We ran r2SCAN on the (11-20) surface of Mn3Co3Si2 (R3m) (3.9 Å film) and found that its work function is 4.10 eV.
When MgScCrS4 (Imma, orthorhombic) is calculated with HSE06, the computed widest gap near the Fermi level is 2.277 eV, the computed gap between filled and empty levels is 2.277 eV and the largest spin moment on one atom is 2.991 μB.
We ran WC on the (110) face of Ga3PAs2 (C2221, orthorhombic) (15.9 Å thin film) and found that its ionization potential is 4.90 eV.
When Fe substituting for Co (14-fold site) in Co5Al6 (C2/m) (1 in 15) is calculated with PBEsol, the density of states within about 0.4 eV of the Fermi level is 0.495 states/eV per atom.
When a freestanding sheet of SbSe2 (R-3m, rhombohedral) (thickness 1 layer) is calculated with PBEsol+D3(BJ), the work function is 5.32 eV.
When SrGaAlS4 (P4/nbm, tetragonal) is calculated with HSE06, the formation energy is -1.47 eV per atom.
We ran PET-OMat-S (machine-learned potential) on Ti6TeSe (Pm-3) and found that its formation energy is -0.37 eV per atom.
We ran PBEsol on YScSn (P4/nmm, tetragonal) and found that its density of states within about 0.4 eV of the Fermi level is 1.112 states/eV per atom.
We ran PET-MAD-S 1.6+D3(BJ) (machine-learned potential) on CaPS3 (R-3, rhombohedral) and found that its volume is 23.3 Å³ per atom.
We ran r2SCAN+D3(BJ)+SOC on Na substituting for Zr in L12 ZrRh3 (Pm-3m) (1 in 8) (remark: doubtful) and found that its substitution energy is 4.48 eV.
We ran PBEsol on Ti2Nb4Ni9 (Cm) and found that its density of states within about 0.4 eV of the Fermi level is 0.959 states/eV per atom.
We ran r2SCAN on F substituting for O in rutile VO2 (P42/mnm) (1 in 16) and found that its lattice constant a is 4.556 Å, its lattice constant c is 2.863 Å, its mean distance from the doped site to its 3 nearest neighbours is 2.127 Å and its change in volume per atom is 1.805 %.
We ran optB86b-vdW on a slab model of the (001) surface of TiNiCu2 (approximately 10 Å in thickness, {001}-oriented with respect to the parent tetragonal axes) and found that its work function is 4.88 eV.
We ran r2SCAN+rVV10 on a Pb-on-Ge substitution in Zr4Co7Ge6 (Im-3m, cubic) (substitution level 1/12) and found that its density of states within about 0.4 eV of the Fermi level is 0.537 states/eV per atom.
We ran MS-B86bl on Bi substituting for Te in In4TeS3 (Pm) (1 in 4) (remark: doubtful: it includes the strain energy of another functional's geometry) and found that its substitution energy is 1.62 eV.
When AuSnBi (R3) is calculated with r2SCAN, the formation energy is 0.04 eV per atom.